r2SCAN run on zinc-blende GaSb (F-43m), Be on Ga's site next to a vacancy of Sb, charge 0, Cs symmetry finished: average distance between the defect Be and its 3 neighbouring Sb atoms in a supercell of 64 lattice sites sampled at a single k-point = 2.420 Å, net spin magnetic moment = 0 μ_B